Calculated properties

2-MnP4 (space group P-1) by r2SCAN meta-GGA → Mn 3d orbital occupancy per atom 6.2, normalized first moment of the occupied Mn 3d projected density of states about the VBM -1.82 eV, P 3p orbital occupancy per atom 3.4, normalized first moment of the occupied P 3p projected density of states about the VBM -4.96 eV
K₂YF₆ (space group P6̄2m) by r2SCAN meta-GGA → calculated bandgap 0.00 eV